{"formula": "KF (100) grown on Bi2SiO5 (110), lattice match 2", "xc": "r²SCAN+rVV10", "work of separation [J/m²]": 0.430, "shortest distance across [Å]": 2.25, "interface dipole [eV]": -0.665}